DFT results

compound & case & method & remark & Bader atomic charge q(Hf) in the electronic ground state [e] & Bader atomic charge q(Hf) in the core-hole final state, hole charge counted [e] \\
\hline
hydroxylated monoclinic HfO2(-111), with 2.3 terminal OH and 2.3 bridging OH per nm² & surface Hf atom (bonded to H and 6 O; 2.1 Å below the adsorbate-free surface's top heavy atom) beside intact adsorbed AlHMe2, coverage 0.76 per nm² & r2SCAN on r2SCAN+rVV10 geometries & a bond of the surface opens & 2.58 & 2.69 \\